formula; symmetry; case; method; remark; result
MgLi₂SiS₄; I4̄, tetragonal; ε_biax = +1% in the (001) plane; PBEsol; -; "strain energy Es 0.381 meV atom⁻¹; direction-averaged in-plane stress σip (positive for tension) 0.339 GPa"
PdCo₅; P4/mmm, tetragonal; ε_biax = -1.5% in the (110) plane; SevenNet-l3i5 (machine-learned potential); -; "strain energy Es 3.223 meV atom⁻¹; direction-averaged in-plane stress σip (positive for tension) -2.999 GPa"
OsO₂F₄; P6₁, hexagonal; ε_biax = +0.5% in the (0001) plane; rVV10; -; "strain energy Es 0.079 meV atom⁻¹; direction-averaged in-plane stress σip (positive for tension) 0.206 GPa"
CdGa4As4Se; R3m; +1% uniaxial strain along [11-20]; PBEsol; -; "strain energy Es 0.612 meV atom⁻¹; uniaxial stress (tension positive) 0.924 GPa"
CsCl-type AlPd; -; ε_biax = +1.6% in the (001) plane; MS-PBEl; doubtful: the k-mesh, or the interpolation on it, may be too coarse; "strain energy Es 2.000 meV atom⁻¹; direction-averaged in-plane stress σip (positive for tension) 2.031 GPa"
ReMoS₂Te₂; Imm2, orthorhombic; ε_biax = -0.8% in the (001) plane; SevenNet-0 (machine-learned potential); -; "strain energy Es 0.417 meV atom⁻¹; direction-averaged in-plane stress σip (positive for tension) -0.352 GPa"
TaAs; I4₁md, tetragonal; +3.6% [110]/[001] shear strain; PBEsol; -; "strain energy Es 5.994 meV atom⁻¹; σ_shear 3.257 GPa"
Sn₄Pd; Ccce, orthorhombic; uniaxial strain ∥ [100]: +2%; MS1; doubtful: the cell may not be fully relaxed; "strain energy Es 4.090 meV atom⁻¹; uniaxial stress (tension positive) 1.302 GPa"
AlGa₆As₆Sb; R3m, rhombohedral; ε_biax = +1.5% in the (112̄0) plane; PBEsol; -; "strain energy Es 4.128 meV atom⁻¹; direction-averaged in-plane stress σip (positive for tension) 1.991 GPa"
Tl₄Ag₄S₆TeSe; P1, triclinic; uniaxial strain ∥ [001]: +2.4%; PBEsol; -; "strain energy Es 1.881 meV atom⁻¹; uniaxial stress (tension positive) 0.973 GPa"
CdRb₂GeSe₄; I4̄, tetragonal; +1.5% [100]/[001] shear strain; PET-OMAD-S (machine-learned potential); -; "strain energy Es 0.147 meV atom⁻¹; σ_shear 0.108 GPa"
Ag₇Ge; Fm3̄m, cubic; under biaxial strain of +1% in the (001) plane, other dimensions fixed; PET-OMAD-S (machine-learned potential); -; "strain energy Es 2.431 meV atom⁻¹; direction-averaged in-plane stress σip (positive for tension) 2.267 GPa"